At the r²SCAN level, monoclinic Cu2SiS3 shows a lowest zone-centre optic mode frequency (negative when imaginary) of 70.13 cm⁻¹, a mean high-frequency relative permittivity of 7.895 and a direction-averaged n(0) of 2.810.